formula & symmetry & method & remark & result \\
\hline
zinc-blende Sn$_{0.5}$Ge$_{0.5}$ & - & GFN1-xTB (tight binding) & without LO-TO splitting & highest-frequency Γ mode without LO–TO splitting 228 cm⁻¹ \\
cubic antiperovskite Mn$_{3}$InC & - & RPBE & - & net magnetization 1.17 Bohr magnetons per atom \\
Hg$_{7}$S$_{5}$Se$_{2}$ & I$\bar{4}$m2, no. 119 & SevenNet-l3i5+D3(BJ) (machine-learned potential) & - & formation energy per atom -0.20 eV atom⁻¹ \\
Y$_{2}$ZrSiO$_{7}$ & Cm, no. 8 & GGA-PBEsol & - & average volume per atom 14.5 A^3/atom \\